First-principles data

r2SCAN gives HgPdP2O7 in C2/c, No. 15 an elastic tensor component C11 of 102 GPa, an elastic tensor component C12 of 31.6 GPa, an elastic tensor component C13 of 52.1 GPa, an elastic tensor component C22 of 44.4 GPa, an elastic tensor component C23 of 49.7 GPa and an elastic tensor component C33 of 88.8 GPa.
r²SCAN+U predicts that Al2V2O7 in C2/c, No. 15 has an elastic tensor component C44 of 38.1 GPa, an elastic tensor component C55 of 62.0 GPa, an elastic tensor component C66 of 81.8 GPa, an elastic tensor component C15 of 21.3 GPa, an elastic tensor component C25 of 12.0 GPa and an elastic tensor component C35 of -1.2 GPa.
r2SCAN gives Ca5Ag4 in C2/m, No. 12 an elastic tensor component C11 of 46.1 GPa, an elastic tensor component C12 of 25.3 GPa, an elastic tensor component C13 of 27.3 GPa, an elastic tensor component C22 of 44.6 GPa, an elastic tensor component C23 of 30.3 GPa and an elastic tensor component C33 of 37.5 GPa.
r2SCAN gives Cu4NiSi2S7 in P1, No. 1 an elastic tensor component C45 of 2.0 GPa, an elastic tensor component C46 of 1.6 GPa and an elastic tensor component C56 of -3.3 GPa.
r2SCAN gives La2AgMnSe5 in Cmcm, No. 63 an elastic tensor component C44 of 21.3 GPa, an elastic tensor component C55 of 16.6 GPa and an elastic tensor component C66 of 23.8 GPa.
r2SCAN gives CaB8O11(OH)4 in P2_1, No. 4 an elastic tensor component C11 of 60.7 GPa, an elastic tensor component C12 of 6.5 GPa, an elastic tensor component C13 of 12.9 GPa, an elastic tensor component C22 of 53.7 GPa, an elastic tensor component C23 of 25.6 GPa and an elastic tensor component C33 of 169 GPa.
r2SCAN gives Sr2AgSi2 in C2/m an elastic tensor component C44 of 37.1 GPa, an elastic tensor component C55 of 30.1 GPa, an elastic tensor component C66 of 30.8 GPa, an elastic tensor component C15 of -12.3 GPa, an elastic tensor component C25 of 2.3 GPa and an elastic tensor component C35 of -14.9 GPa.
r2SCAN gives Hf2Cu2Sn in Cmmm an elastic tensor component C11 of 220 GPa, an elastic tensor component C12 of 81.8 GPa, an elastic tensor component C13 of 112 GPa, an elastic tensor component C22 of 237 GPa, an elastic tensor component C23 of 101 GPa and an elastic tensor component C33 of 138 GPa.
r2SCAN gives Sr4Ca3Pd2 in C2/m, No. 12 an elastic tensor component C44 of 7.1 GPa, an elastic tensor component C55 of 9.6 GPa, an elastic tensor component C66 of 16.4 GPa, an elastic tensor component C15 of 0.3 GPa, an elastic tensor component C25 of 0.9 GPa and an elastic tensor component C35 of 1.3 GPa.
r2SCAN predicts that LaPt2 in Cmcm, No. 63 has an elastic tensor component C44 of 17.4 GPa, an elastic tensor component C55 of 67.6 GPa and an elastic tensor component C66 of 31.2 GPa.
r²SCAN+rVV10 gives Rb2K2CdAs2 in R-3m, No. 166 an elastic tensor component C11 of 27.2 GPa, an elastic tensor component C12 of 9.7 GPa, an elastic tensor component C13 of 8.9 GPa, an elastic tensor component C33 of 38.6 GPa, an elastic tensor component C44 of 3.8 GPa and an elastic tensor component C14 of -1.2 GPa.
r²SCAN+rVV10 predicts that C4H8Br4STe in P-1, No. 2 has an elastic tensor component C44 of 5.1 GPa, an elastic tensor component C55 of 4.4 GPa, an elastic tensor component C66 of 4.0 GPa, an elastic tensor component C14 of 0.5 GPa, an elastic tensor component C15 of -0.1 GPa and an elastic tensor component C16 of -2.5 GPa.
r2SCAN gives MgPt3O6 in Cmmm, No. 65 an elastic tensor component C11 of 352 GPa, an elastic tensor component C12 of 153 GPa, an elastic tensor component C13 of 128 GPa, an elastic tensor component C22 of 357 GPa, an elastic tensor component C23 of 139 GPa and an elastic tensor component C33 of 357 GPa.
r2SCAN gives TiNbCuAu in P4mm, No. 99 an elastic tensor component C11 of 201 GPa, an elastic tensor component C12 of 173 GPa, an elastic tensor component C13 of 138 GPa, an elastic tensor component C33 of 248 GPa, an elastic tensor component C44 of 85.4 GPa and an elastic tensor component C66 of 90.7 GPa.
r²SCAN+rVV10 gives C6H8BaO10S2 in P-1, No. 2 an elastic tensor component C24 of -3.0 GPa, an elastic tensor component C25 of 2.9 GPa, an elastic tensor component C26 of 4.9 GPa, an elastic tensor component C34 of 6.1 GPa, an elastic tensor component C35 of -2.9 GPa and an elastic tensor component C36 of -1.9 GPa.
r2SCAN gives Mg7Ag2Ga in P3m1, No. 156 an elastic tensor component C11 of 77.3 GPa, an elastic tensor component C12 of 44.9 GPa, an elastic tensor component C13 of 26.0 GPa, an elastic tensor component C33 of 85.5 GPa, an elastic tensor component C44 of 21.0 GPa and an elastic tensor component C14 of -6.5 GPa.
r2SCAN predicts that BaCa2Ga2 in C2/m, No. 12 has an elastic tensor component C44 of 27.8 GPa, an elastic tensor component C55 of 12.0 GPa, an elastic tensor component C66 of 10.9 GPa, an elastic tensor component C15 of -0.9 GPa, an elastic tensor component C25 of -0.2 GPa and an elastic tensor component C35 of 2.4 GPa.
r2SCAN gives Sc2Rh2Al in Immm an elastic tensor component C11 of 203 GPa, an elastic tensor component C12 of 104 GPa, an elastic tensor component C13 of 113 GPa, an elastic tensor component C22 of 271 GPa, an elastic tensor component C23 of 59.6 GPa and an elastic tensor component C33 of 184 GPa.
r2SCAN predicts that Ba5RhIn in C2/c, No. 15 (remark: elastically unstable) has an elastic tensor component C46 of 1.8 GPa.
r2SCAN predicts that YZr2Ga in Cmcm, No. 63 has an elastic tensor component C11 of 97.1 GPa, an elastic tensor component C12 of 59.7 GPa, an elastic tensor component C13 of 63.9 GPa, an elastic tensor component C22 of 124 GPa, an elastic tensor component C23 of 54.0 GPa and an elastic tensor component C33 of 91.6 GPa.
r2SCAN gives ScRhSi in P-62m, No. 189 an elastic tensor component C11 of 285 GPa, an elastic tensor component C12 of 97.4 GPa, an elastic tensor component C13 of 119 GPa, an elastic tensor component C33 of 226 GPa and an elastic tensor component C44 of 103 GPa.
r2SCAN predicts that CuMgScSe3 in P2_1/m, No. 11 has an elastic tensor component C46 of 6.6 GPa.
r2SCAN gives ordered Ni3Sn0.25Ge0.75 in P4/mmm, No. 123 an elastic tensor component C11 of 302 GPa, an elastic tensor component C12 of 157 GPa, an elastic tensor component C13 of 161 GPa, an elastic tensor component C33 of 300 GPa, an elastic tensor component C44 of 116 GPa and an elastic tensor component C66 of 115 GPa.
r2SCAN predicts that Y3RuB7 in Cmcm, No. 63 has an elastic tensor component C44 of 161 GPa, an elastic tensor component C55 of 165 GPa and an elastic tensor component C66 of 151 GPa.